- EuPd5 (space group F-43m): DFT-PBEsol theoretical density 11.11 g/cc, mean distance to the closest neighbouring atom 2.769 angstrom, lattice constant a 7.423 angstrom, mean bond length between the Eu site and its 16 nearest neighbours 3.112 angstrom
- rhombohedral As1 In7 P2 Sb4 (space group R3m): DFT-r2SCAN theoretical density 5.380 g/cc, mean distance to the closest neighbouring atom 2.687 angstrom, lattice constant a 4.462 angstrom, unit-cell parameter c 76.66 angstrom, mean bond length between the In site and its 4 nearest neighbours 2.737 angstrom
- Sr2Ga2Se5 (space group Ima2): DFT-r2SCAN theoretical density 4.775 g/cc, mean distance to the closest neighbouring atom 2.557 angstrom, lattice constant a 17.67 angstrom, length of lattice vector b 7.786 angstrom, unit-cell parameter c 7.174 angstrom, avg. 1NN shell distance (Ga site) 2.583 angstrom
- trigonal Pt1 S6 Ti1 Zr1 (space group P3m1): rev-vdW-DF2 theoretical density 4.862 g/cc, mean distance to the closest neighbouring atom 2.466 angstrom, lattice constant a 3.545 angstrom, unit-cell parameter c 16.53 angstrom, mean bond length between the Ti site and its 6 nearest neighbours 2.458 angstrom
- LiAgF2 (space group Pmma): DFT-r2SCAN theoretical density 4.844 g/cc, mean distance to the closest neighbouring atom 2.221 angstrom, lattice constant a 5.706 angstrom, length of lattice vector b 2.943 angstrom, unit-cell parameter c 6.237 angstrom, mean bond length between the Li site and its 6 nearest neighbours 2.394 angstrom
- ZrTe (space group I41md): DFT-r2SCAN theoretical density 7.467 g/cc, mean distance to the closest neighbouring atom 2.925 angstrom, lattice constant a 3.830 angstrom, mean bond length between the Zr site and its 6 nearest neighbours 2.925 angstrom
- orthorhombic Ca1 La2 Mg1 O5 (space group Immm): DFT-r2SCAN theoretical density 5.288 g/cc, mean distance to the closest neighbouring atom 2.248 angstrom, lattice constant a 3.809 angstrom, length of lattice vector b 5.896 angstrom, unit-cell parameter c 11.81 angstrom, mean bond length between the Ca site and its 10 nearest neighbours 2.913 angstrom
- C22H12O2 (space group P1): rVV10 theoretical density 1.490 g/cc, mean distance to the closest neighbouring atom 1.189 angstrom, lattice constant a 5.863 angstrom, length of lattice vector b 7.286 angstrom, unit-cell parameter c 16.30 angstrom, mean bond length between the O site and its 2 nearest neighbours 1.390 angstrom
- monoclinic In3 Ru7 (space group C2/m): DFT-r2SCAN theoretical density 11.31 g/cc, mean distance to the closest neighbouring atom 2.626 angstrom, lattice constant a 12.90 angstrom, length of lattice vector b 4.504 angstrom, unit-cell parameter c 5.464 angstrom, cell angle beta (conventional cell) 103.5 °
- cubic Cr5 Mg1 O8 (space group F-43m): DFT-PBEsol theoretical density 4.705 g/cc, mean distance to the closest neighbouring atom 1.987 angstrom, lattice constant a 8.349 angstrom, mean bond length between the O site and its 4 nearest neighbours 1.989 angstrom
- Ta2PdNiSi4 (space group Pm): DFT-r2SCAN theoretical density 9.088 g/cc, mean distance to the closest neighbouring atom 2.453 angstrom, lattice constant a 5.946 angstrom, length of lattice vector b 2.957 angstrom, unit-cell parameter c 6.645 angstrom, cell angle beta (conventional cell) 90.74 °
- monoclinic Fe2 Mn1 Rh6 Ti3 (space group C2/m): DFT-PBEsol (remark: not the ground state) theoretical density 9.613 g/cc, mean distance to the closest neighbouring atom 2.609 angstrom, lattice constant a 8.949 angstrom, length of lattice vector b 5.514 angstrom, unit-cell parameter c 6.519 angstrom, cell angle beta (conventional cell) 95.00 °